First-principles data

LaCo2Ge2 (I4/mmm) by optB88-vdW => density of states within about 0.2 eV of the Fermi energy 0.899 states/eV per atom
Ti2Zr4N3 (Cm), at the lattice parameters of Ti2Nb4N3 by LAK => density of states within about 0.2 eV of the Fermi energy 0.681 states/eV per atom